Within HSE06-D3(BJ)//r2SCAN+rVV10, the ligand transfer F* + GeCl4 → Cl* + GeFCl3, which hands Cl to a top Si atom (originally bonded to 3 O and 1 F) on α-cristobalite SiO2(101) with an F coverage of 4.9 nm⁻² (1.63 nm² cell) (remark: r2SCAN+rVV10 missed its lab check on barriers) is found to have an intrinsic activation energy (relative to the adsorbed reactant) of 2.17 eV, a transition-state energy relative to the separated reactants of 1.74 eV, a reverse barrier height referenced to the adsorbed products of 1.46 eV and an effective barrier including desorption, defined as the largest rise from any state to a later state of 2.17 eV.
Within rev-vdW-DF2//r2SCAN+rVV10, the etch step (*Si)(*SiH)2SiF + HF(g) + H2O(g) → (*SiH)2SiF2 + *SiH + H2O(g) (HF breaking the Si-Si back bond, with H2O as the proton's relay) on Si(110), with one H on each top Si atom (1.25 nm² cell) (remark: r2SCAN+rVV10 missed its lab check on barriers; a higher saddle may lie on the way; the saddle covers only part of the step) is found to have an energy barrier from the adsorbed reactants to the transition state of 1.55 eV, a transition-state energy relative to the separated reactants of 0.76 eV and a reverse activation barrier with respect to the adsorbed final state of 1.87 eV.
Within rev-vdW-DF2//r2SCAN+rVV10, the reaction N-H* + GeH4 → N-GeH3* + H2 on a-Si2N2O surface with 1.7 NH2 nm⁻², 3.4 OH nm⁻² and 3.4 NH nm⁻² (1.18 nm² cell) (remark: r2SCAN+rVV10 missed its lab check on barriers; its edge-sharing tetrahedra may be unusually reactive; one patch of a glass that a learned potential made; the slab has a lower form) is found to have an E_a from the adsorbed state of 1.73 eV and a transition-state energy relative to the separated reactants of 1.49 eV.
The reaction [C4H10O3P]* + Ru(PhEt)(Et-chd) → [C4H10O3P]Ru(PhEt)* + Et-chd (Ru(PhEt)(Et-chd) = (1-ethyl-1,4-cyclohexadiene)(ethylbenzene)ruthenium) at a full inhibitor layer of butylphosphonic acid (bound by BuPO3H2 → PC4H10O3* + ½ H2; 5.6 per nm²), less one molecule per cell, on TiN(100) (clean surface) (1.78 nm² cell) was studied in optB88-vdW//r2SCAN+rVV10 (remark: not checked against measurements; from a constrained structure, not a true saddle; its electronic state is in doubt), where its E_a from the adsorbed state equals 5.71 eV.
The reaction O-Hf(C5H5)(NMe2)2* + O3 → O-Hf(NMe2)2(C5H5O3)* (oxidant's insertion; following O-H* + HfCp(NMe2)3 → O-Hf(C5H5)(NMe2)2* + HNMe2; the grafted Hf is bonded to two O of the surface) on monoclinic HfO2(-111) with hydroxyl coverages of 2.3 OH/nm² (terminal) and 2.3 OH/nm² (bridging) (1.31 nm² cell) was studied in ωB97M-V//r2SCAN+rVV10 (remark: not checked against measurements; a barrierless path may exist; its electronic state is in doubt; one determinant describes ozone poorly), where its activation barrier from the adsorbed state equals 0.60 eV, its transition-state energy relative to the separated reactants equals 0.52 eV and its activation energy for the back reaction equals 1.82 eV.
Within ωB97M-V//r2SCAN+rVV10, the reaction N-H* + SiMe3(NMe2) → N-SiMe3* + HNMe2 (SiMe3(NMe2) = (dimethylamino)trimethylsilane) on amorphous Si3N4 with 4.3 × 10¹⁴ F/cm² and 4.3 × 10¹⁴ NH/cm² (1.16 nm² cell) (remark: r2SCAN+rVV10 missed its lab check on barriers; its edge-sharing tetrahedra may be unusually reactive; one patch of a glass that a learned potential made; the slab has a lower form) is found to have an E_a from the adsorbed state of 1.13 eV and a transition-state energy relative to the separated reactants of 0.31 eV.
Within rev-vdW-DF2//r2SCAN+rVV10, the reaction In (second layer) + Si (top layer) → In (top layer) + Si (second layer) (direct exchange between the top two layers; the two bonded atoms swap places directly, with no adatom or vacancy to help) on 2×1 reconstruction of the clean Si(001) surface (2.36 nm² cell) (remark: not checked against measurements; the surface rearranged as it relaxed) is found to have an activation energy of 0.79 eV and an activation energy for the back reaction of 1.44 eV.
The reaction SiH2* → Si* + H2(g) (elimination from an adsorbed fragment; the group's H leaves with one of its own H atoms) bridging the two atoms of one dimer (Ge and Ge) on otherwise hydrogen-covered germanium (001)-(2×1) surface (2.56 nm² cell) was studied in r2SCAN+rVV10 (remark: not checked against measurements; a higher saddle may lie on the way; the saddle covers only part of the step), where its activation energy equals 1.78 eV and its E_b,rev referenced to the adsorbed products equals 0.30 eV.
The reaction RuCp2 → C10H9Ru* + H* (by C-H scission; RuCp2 = bis(cyclopentadienyl)ruthenium) on bare Mo(110) (1.12 nm² cell) was studied in RPBE//r2SCAN+rVV10 (remark: r2SCAN+rVV10 missed its lab check on barriers; crowded by its periodic images; the adsorbed molecule has a nearly broken bond), where its E_a from the adsorbed state equals 0.64 eV.
Within rev-vdW-DF2//r2SCAN+rVV10, the reaction SiH4(g) + Cl* → SiH3* + HCl(g) (exchange with a surface group; the two bonds swap partners) at a surface Ge atom next to Si on Si(001)-(2×1)-Cl surface (2.36 nm² cell) (remark: not checked against measurements; a higher saddle may lie on the way; other bonds change too; the saddle covers only a later part of the step) is found to have an activation barrier from the adsorbed state of 1.49 eV, a transition-state energy relative to the separated reactants of 1.36 eV and an E_b,rev referenced to the adsorbed products of 1.00 eV.
The reaction CH3(g) + H* → CH4(g) (abstraction by a radical) at a surface Si atom at a step's edge on H-covered 4H-SiC(000-1) with bilayer steps (2.62 nm² cell) was studied in ωB97M-V//r2SCAN+rVV10 with a CCSD(T) cluster correction (remark: r2SCAN+rVV10 missed its lab check on barriers), where its activation barrier from the adsorbed state equals 0.35 eV, its transition-state energy relative to the separated reactants equals 0.21 eV, its E_b,rev referenced to the adsorbed products equals 1.12 eV and its energetic span of the reaction path, desorption included (largest rise from any state to a later one) equals 0.35 eV.
Within rev-vdW-DF2//r2SCAN+rVV10, the reaction N-H* + MoO2Cl2 → N-MoO2Cl* + HCl (first ligand exchange) on GaN(10-10) with NH2 on every surface Ga and H on every surface N, one per atom (0.99 nm² cell) (remark: r2SCAN+rVV10 missed its lab check on barriers; a higher saddle may lie on the way) is found to have an activation barrier from the adsorbed state of 0.59 eV, a transition-state energy relative to the separated reactants of -0.85 eV, an E_b,rev referenced to the adsorbed products of 0.66 eV and an energetic span of the reaction path, desorption included (largest rise from any state to a later one) of 1.48 eV.